Simulation summary

compound; case; method; minimum Pb–Se interatomic distance in charge state -1 [angstrom]; displacement of Pb from the lattice site in charge state -1 [angstrom]
alpha-Bi₂Se₃; lead at the bismuth position; DD-RSH-CAM; 2.96; 0.07